First-principles data

Within PBEsol at r2SCAN's lattice, O on As's site next to Si on Al's site in zinc-blende AlAs (space group F-43m) (charge +1, C3v symmetry) is found to have an average O–Al bond length (3 bonds of the defect O, 64-site supercell, single k-point) of 1.913 Å and an average Si–As bond length (3 bonds of the defect Si, 64-site supercell, single k-point) of 2.377 Å.